[PBE+D3(BJ)] Li4Mg8Ga3Ag (Pm-3m) (remark: doubtful: it includes the strain energy of another functional's geometry): formation energy = -0.2 eV per atom
[GGA-PBEsol] SnHfSi2O8 (P-1, #2): formation energy = -2.6 eV per atom
[SevenNet-0 (machine-learned potential)] ordered Mg0.5Cd0.5Se (R-3m, #166): formation energy = -0.8 eV per atom
[GGA-PBE] YBiTe3 (R3m, #160), freestanding sheet, 1 layer (remark: doubtful: it includes the strain energy of another functional's geometry): formation energy = -0.8 eV per atom
[PET-OMAD-S (machine-learned potential)] HfSnGeSi3N8 (Pm, #6): formation energy = -0.8 eV per atom
[r²SCAN+rVV10] Mg4Zn3O7 (C2/m, #12): formation energy = -2.4 eV per atom
[MACE-MPA-0 (machine-learned potential)] hafnium(IV) telluride (P-3m1, #164), freestanding sheet, 1 layer (remark: doubtful: it includes the strain energy of another functional's geometry): formation energy = -0.8 eV per atom
[GGA-PBEsol] ScAlO3 (R3c): formation energy = -3.3 eV per atom
[r²SCAN+D3(BJ)] AuCuSn2 (P312, #149): formation energy = -0.1 eV per atom
[GGA-PBE] Mg2CdHg2S5 (I-4m2, #119) (remark: doubtful: it includes the strain energy of another functional's geometry): formation energy = -0.7 eV per atom
[GGA-PBEsol] SrZn2Si2 (Imm2, #44): formation energy = -0.3 eV per atom
[r²SCAN] In2Ga3As4Sb (R3m): formation energy = -0.4 eV per atom